DFT results

With r²SCAN, we obtain for Co3ZrHf2 (P4/mmm) a density of states within about 0.2 eV of the Fermi level of 0.446 states/eV per atom and a spin polarisation near the Fermi level of 59.82 %.

Calculations on Zn2Au2YSr (P-3m1) with HSE yield a density of states within about 0.2 eV of the Fermi level of 0.540 states/eV per atom.